Calculated properties

gas-phase silylation TS for WBr5 + SiHCl3 → W(SiCl3)Br4 + HBr, doublet pathway by ωB97X-D3(BJ) -> length of the breaking W–Br bond 2.68 Å, MBO of the breaking W–Br bond 0.63, length of the breaking H–Si bond 1.99 Å, MBO of the breaking H–Si bond 0.16, interatomic distance R(W-Si) of the incipient bond 2.67 Å, MBO of the forming W–Si bond 0.73
gaseous Ru(CO)3(PH3), name: tricarbonyl(phosphine)ruthenium by G0W0@ωB97X-D3(BJ)//ωB97X-D3(BJ) (remark: not checked against measurements) -> binding energy of occupied level 13, counted from the highest, with levels of like energy grouped 18.7 eV, binding energy of occupied level 14, counted from the highest, with levels of like energy grouped 22.1 eV, binding energy of occupied level 15, counted from the highest, with levels of like energy grouped 34.2 eV
splitting of surface-bound SiH3Cl into surface-bound SiH2Cl and one hydrogen adatom on the Si termination of C54-TiSi2(111) precovered with N(CH3)2 at an areal density of 3.7 nm⁻², surface cell area 1.36 nm² by harmonic transition-state theory on optB88-vdW//rev-vdW-DF2 (remark: the same calculation in rev-vdW-DF2 missed its lab check on clean surfaces' barriers; the layer rearranges into a higher form than its reference, and a lower one may exist; no saddle, as the path falls straight to the products) -> log10(k_rev/s⁻¹) at 300 °C, per site at unit coverages 8.4
α-cristobalite SiO2(101) with 4.9 NH2 per nm², band of the N-C stretch of CH3 bonded to N (mixed with the N-C stretch of CH2 bonded to C and N; C-C stretch of CH3 bonded to C; the higher in wavenumber of 2 such; one mode per cell) at the reacting site after the step N-H* + Hf(NEtMe)4 → N-Hf(NEtMe)3* + HNEtMe, 1.6 nm² cell by DFT-PBEsol (remark: one of several forms of this termination; the product may have lower forms) -> mean bond length ⟨r⟩ of the stretching bonds 1.453 Å
otherwise clean GaAs(111)A 2×2 surface, reaction PH3(g) + Cl* → PH2* + HCl(g) (exchange with a surface group; the molecule's H atom bonds to the surface group's Cl atom, and the rest of the molecule stays on the surface) at a surface Ga atom, co-adsorbed H on an adjacent As, slab supercell with 1.66 nm² surface area per side by r2SCAN+rVV10 (remark: not checked against measurements) -> reactant adsorption energy (negative if bound) -0.73 eV, reaction energy ΔE, separated reactants → separated products 1.20 eV, energy change from separated reactants to products still adsorbed on the surface 0.77 eV, desorption energy E_des (gaseous product) 0.43 eV
amorphous Ga-Zn oxide (Ga:Zn = 5:1), O atom (neighbours Ga at 1.83 Å (which has 4 O), Ga at 1.95 Å (5 O), Zn at 2.07 Å (4 O)), defect-free, quenched sample 3, 1 eV broadening, energy scale calibrated to ZnO's measured peak by r2SCAN with a full core hole (remark: such values missed their lab check; a learned potential made the glass) -> rising-edge energy at 0.25 Mb in the O K-edge absorption spectrum 532.48 eV, center of mass of the O K-edge XAS spectrum between 528 and 548 eV 538.33 eV, position of the 1st of 3 absorption peaks at the O K edge 534.3 eV, energy of the 2nd of 3 maxima in the oxygen K-edge X-ray absorption spectrum 538.1 eV, E_peak (O K-edge absorption, peak 3 of 3) 540.7 eV
SiO2 glass with six Si atoms per OH group (represented by Si36O75H6), reaction Si-OH + CH3OH → Si-OCH3 + H2O of one molecule with one Si-OH bond, lowest of all such bonds tested by r2SCAN on r2SCAN+rVV10 geometries (remark: barely checked against measurements; the glass is a bond-switching model; probably about 0.2 eV too low, to judge by coupled cluster on molecules) -> relative TS energy ΔETS (w.r.t. the gas-phase reactant and guest-free glass) 0.82 eV
F diffusion along the Σ11 (113)[1-10] symmetric tilt grain boundary in bcc Mo by DFT-PBEsol (remark: the same calculation in r2SCAN missed its lab check) -> [1-10] diffusion activation energy, migration plus any defect formation 0.38 eV, [33-2] diffusion activation energy, migration plus any defect formation 2.48 eV, minimum activation energy over directions, referenced to bulk diffusion -0.27 eV, lowest grain-boundary diffusion activation energy relative to bulk, including the segregation energy -2.88 eV
beta-Ga2O3 [C2/m], Ca on Ga's site next to In on Ga's site, charge +1, spin 1, on the Ga site with 6 O at a mean 2.00 Å and the Ga site with 6 O at a mean 2.00 Å, about C1 symmetry, nucleus: Ga with 6 O at 1.92 to 2.08 Å, 2.08 Å from the atom with the most spin by DFT-HSE06 (remark: the isotropic part lacks core polarization) -> ⁶⁹Ga principal hyperfine coupling constant (smallest in magnitude) -20.0 MHz, gallium-69 hyperfine parameter along the principal axis of second-strongest coupling -20.5 MHz, principal value of A(⁶⁹Ga) with the greatest magnitude -21.0 MHz
elementary step CH3C(C)(CH2)NH2* + * → CH3C(CH2)NH2* + C* on Pt(111) by harmonic transition-state theory on rev-vdW-DF2 (remark: this method missed its lab check on barriers) -> log10 kf(200 °C) in s⁻¹ 8.0, log10 kf(300 °C) in s⁻¹ 9.1, log10 kf(400 °C) in s⁻¹ 9.9, log10(k_rev/s⁻¹) at 300 °C, per site at unit coverages 4.6
IrAl [Pm-3m], Ta on Ir's site by DFT-r2SCAN (remark: not checked against measurements; the ideal crystal is unstable in this method) -> defect formation energy of dissolved Ta, chemical potentials fixed by bulk Ta and bulk Ir 2.85 eV
single Sc atom on freestanding 1H-MoTe2 monolayer with an Te divacancy formed by removing the top and bottom Te atoms of one column by rev-vdW-DF2 on r2SCAN+rVV10 geometries (remark: not checked against measurements; a trap on the path costs more to leave; leaving the opening costs more) -> permeation barrier across the sheet, referenced to the landing site 0.89 eV
hydroxylated monoclinic ZrO2 (-111) with a bridging OH density of 4.5 nm⁻², reaction O-Zr(NEt2)3* + H2O → O-Zr(NEt2)2(OH)* + HNEt2 (co-reactant's ligand exchange; following O-H* + Zr(NEt2)4 → O-Zr(NEt2)3* + HNEt2; the grafted Zr is bonded to two O of the surface), 1.33 nm² supercell by rev-vdW-DF2//r2SCAN+rVV10 (remark: not checked against measurements; other bonds change too) -> overall reaction energy ΔE (isolated reactants → isolated products) -0.99 eV, relative energy of the adsorbed product state before desorption (separated reactants = 0) -0.84 eV
3C-SiC(001) (2×1), H-covered apart from the site, reaction Cl* → Cl(g) (desorption of a radical) at a surface Si atom, co-adsorbed H on an adjacent Si, slab supercell with 1.52 nm² surface area per side by r2SCAN+rVV10 (remark: not checked against measurements) -> energy cost of desorption 4.50 eV
hydrogen-terminated germanium (111) with one Ge-H bond per top-layer atom, etch step (*Ge)SiH2(OH) + H2O(g) → *GeH + SiH2(OH)2(g) (H2O breaking the last Si-Ge back bond), 1.25 nm² surface cell by HSE06-D3(BJ)//r2SCAN+rVV10 (remark: r2SCAN+rVV10 missed its lab check on barriers) -> reaction barrier measured from the adsorbed initial state 1.24 eV, ΔE‡ measured from the separated reactants 0.87 eV, backward barrier from the surface-bound products 1.61 eV
Al7BN8 [Cm], As atom occupying a N lattice site (As_N), chemically ordered alloy, host site 2a with 1 B/3 Al coordination, d_avg = 1.83 Å, Δμ = 0 relative to the pure elements by rev-vdW-DF2 with HSE06 band edges (remark: not converged with the cell's size; not checked against measurements) -> formation energy with the Fermi level at midgap 5.49 eV, energetically most favorable charge state, Fermi level halfway between VBM and CBM 0.00 e
aluminum arsenide(111) [F-43m], 19.7 Å slab cleaved between layers 2.46 Å apart to expose Al and As on opposite faces, positions optimized in the 1×1 cell, aluminum lying 0.70 Å below the highest atom of the arsenic face by DFT-r2SCAN (remark: may depend on the slab's thickness) -> outward displacement from the ideal bulk position 0.04 Å, lateral displacement relative to the bulk-terminated position 0.00 Å, QTAIM atomic charge 2.02 e, shortest Al-As interatomic distance 2.42 Å, atomic magnetic moment 0.01 μB
bimolecular gas-phase exchange Ni(C2H5)Cl + Zn(C2H5)2 → Ni(C2H5)2 + Zn(C2H5)Cl by collision theory for hard spheres 5 Å across (remark: not checked against measurements; no saddle was found, and the real rate may be far lower; a second search found a slower path, over a saddle) -> log10 of an upper limit on the rate constant (cm³ molecule⁻¹ s⁻¹) at 100 °C in the high-pressure limit -9.6, log10 of an upper limit on the rate constant (cm³ molecule⁻¹ s⁻¹) at 200 °C in the high-pressure limit -9.5, log10 of an upper limit on the rate constant (cm³ molecule⁻¹ s⁻¹) at 300 °C in the high-pressure limit -9.5, log10 of an upper limit on the rate constant (cm³ molecule⁻¹ s⁻¹) at 400 °C in the high-pressure limit -9.4
Al3Ta on Al-terminated Al3Ta(110) (thermal ALD, pulse order: Ta(CH3O)5, Al(CH3CH(CH2)CH3)3), doses: 10 Pa for 2 s then 100 Pa for 10 s, with 5 s purges by a mean-field microkinetic model on optB88-vdW//rev-vdW-DF2 (worse than guessing on published processes) (remark: this model missed its lab check; the model has no sink for the precursor's carbon, so any that stays limits growth; saturation is unsure, as dense layers rebuild the surface; the cycles deposit an excess of the co-reactant's metal, with solid Al2O3 favoured; the co-reactant alone keeps depositing its own metal; not yet steady) -> net Al growth per cycle at 200 °C 190 atoms/nm², net Ta growth per cycle at 200 °C 0.00 atoms/nm², net Al growth per cycle at 400 °C 10 atoms/nm²
HZO [Pc], W atom occupying a Hf lattice site (W_Hf), polar orthorhombic phase, Hf and Zr in alternate (001) planes, charge +1, spin 1/2, about C1 symmetry, nucleus: W with 7 O at 1.93 to 2.21 Å, part of the defect and with the most spin by DD-PBE0 on HSE06 geometries -> ∫(ρ↑ − ρ↓) dV over the atom's Voronoi cell 0.744 electrons
a-InGaZnO4, Zn atom (with a share of the trapped electrons; neighbours O at 1.94, 2.02 and 2.11 Å; nearest metal Ga at 2.58 Å; 1.56 Å from the defect) at an O vacancy with one H 2.3 Å away (charge -1; as H on metal; the missing O was bonded to 1 In and 2 Ga; the metals nearest to the vacant site are Ga at 1.5 Å, Zn at 1.6 Å, Zn at 2.3 Å, Ga at 2.5 Å and Ga at 3.0 Å) by HSE06 ΔSCF on r2SCAN geometries (remark: not checked against measurements; a learned potential made the glass; metals trap two of the electrons, and in HSE06 such forms are almost never as stable as charge +1; without the cell's charged background, about 0.2 eV higher per unit of positive charge) -> Zn 2p BE shift vs. mean Zn BE of the defect-free film -0.24 eV
tungsten [Pm-3n], vacancy-trapped bromine, preferred of the inequivalent W sites, Br surrounded by 10 W, including vacancy formation, Br from HBr with evolution of H2 by r2SCAN+rVV10 on rescaled r2SCAN geometries (remark: not checked against measurements) -> energy of solution ΔE_sol (ZPE not included) 5.48 eV, impurity solution energy after r2SCAN zero-point correction 5.49 eV
a Ge dangling bond (backed by three Ge) near the interface of HfO2 on Ge(001), 0.7 Å into the Ge from interface 2, the lower (001) face of Ge against HfO2, total charge 0, reaction: Ge-H + H2O → Ge-OH + H2 by r2SCAN + harmonic transition-state theory (remark: one path at one site in one model; may include a change elsewhere in the stack; only H's modes are counted; no tunnelling; not checked against measurements) -> forward H/D kinetic isotope effect at 125 °C 4.2, forward H/D kinetic isotope effect at 400 °C 2.5, factor by which the reverse reaction is faster with hydrogen than with deuterium at 125 °C 2.0, factor by which the reverse reaction is faster with hydrogen than with deuterium at 400 °C 1.9
bare tetragonal SrTiO3(001), TiO2-ended, ordered monolayer of the alcohol C10H5F17O (R-OH → RO* + H*, R = 1H,1H,2H,2H-perfluorodecyl, H* on a surface anion), packing density 3.3 molecules/nm², 1 per supercell by r2SCAN+rVV10 on rev-vdW-DF2 geometries (remark: not checked against measurements) -> per-molecule reaction energy ΔEr (from the uncoated surface and gaseous reactant, ΔEr < 0 favorable) -2.36 eV
V_Si close to the interface of amorphous SiO2 deposited on amorphous InGaZnO4, 1.8 Å into the a-SiO2 from interface 1 by HISS (remark: one site in one model; a metastable level in HSE06; the defect moves or rebonds away from this site; includes a wider rearrangement of the stack; an unsure charge correction; the same calculation in HSE06 missed its lab check) -> ε(-3/-4) − E_VBM, a-InGaZnO4 1.85 eV
Pd3Be [Cmcm] by DFT-HSE06 (remark: not checked against measurements) -> ballistic conductance per unit area across the (001) plane 0.550 ×10¹⁵ S/m², ballistic conductance per unit area across the (100) plane 0.724 ×10¹⁵ S/m², ballistic conductance per unit area across the (010) plane 0.578 ×10¹⁵ S/m², ballistic conductance per unit area across the (110) plane 0.700 ×10¹⁵ S/m², ballistic conductance per unit area across the (101) plane 0.689 ×10¹⁵ S/m², ballistic conductance per unit area across the (011) plane 0.537 ×10¹⁵ S/m²
bare cubic TaN(100), distorted, C atom (bonded to 3 H and C; one of 4 alike) of intact adsorbed SiH2(NEt2)2, coverage 0.65 per nm² by r2SCAN on r2SCAN+rVV10 geometries (remark: the thin slab distorts; the surface is metastable, as it has a lower form) -> atoms-in-molecules (AIM) charge on C in the ground state 0.01 e, highest minus lowest initial-state C 1s core-level shift (CLS) among like atoms 0.18 eV
monoclinic HfO2 [P21/c], Al on Hf's site next to interstitial Cu, in its lowest form at each charge by DFT-HSE06 (remark: not checked against measurements) -> P_min (q = +2, EF at VBM), lowest principal value of the elastic dipole tensor Pij (P > 0 for expansion) -5.5 eV, P2 (principal elastic dipole components ordered P1 ≤ P2 ≤ P3, positive = expansive), q = +2, EF = E_VBM 2.9 eV, maximum principal elastic dipole, charge +2, EF − E_VBM = 0 (positive for expansion) 6.1 eV
surface reaction AlHCl2* → AlHCl* + Cl* over θ-CuAl2(101) (Al/Cu termination) by optB88-vdW//rev-vdW-DF2 (remark: the same calculation in rev-vdW-DF2 missed its lab check) -> reaction barrier measured from the adsorbed reactant 0.10 eV, apparent activation energy relative to the gas-phase reactant -1.33 eV
Ir in place of one Ta atom 4.6 Å below the Ta(110) surface by r2SCAN+rVV10 on rescaled rev-vdW-DF2 geometries (remark: the same calculation in rev-vdW-DF2 missed its lab check on pure metals) -> E_sub (Ir replacing Ta, solid Ir and Ta as references) -2.08 eV
hafnium silicate [I41/amd], defect pair of a Ti atom occupying a Hf lattice site and a F atom occupying an O lattice site (Ti_Hf–F_O), charge 0, spin 1/2, about Cs symmetry, nucleus: Si with 4 O at 1.62 to 1.63 Å, 3.45 Å from the atom with the most spin by r2SCAN on HSE06 geometries -> ∫(ρ↑ − ρ↓) dV over the atom's Voronoi cell 0.002 electrons
Si-substituted GaSb (F-43m, 1.56% Si occupancy on the Ga site, 2.7×10²⁰ cm⁻³), periodic dopant array, charge state q = 0, cell fixed to the undoped r2SCAN+rVV10 lattice, no SOC by LAK on r2SCAN geometries (remark: not checked against measurements) -> ratio of free-electron concentration to dopant concentration 1